Computed values

| Crystal | Symmetry | System | Theory | Remark | Result |
|---|---|---|---|---|---|
| Au₃K₂CsSb₂ | R3̄m, No. 166 | interstitial C | r2SCAN+rVV10, against HSE06's band edges | - | donor CTL below the CB minimum 0.85 eV; acceptor energy level EA measured from the top of the valence band 1.16 eV; deepest defect level measured from the nearest band edge 0.49 eV |
| TlZn₄Tb₅ | P4/mmm, No. 123 | - | r2SCAN | 4f moments left out; the magnetic order is undecided | net magnetization 0.01 μB/atom |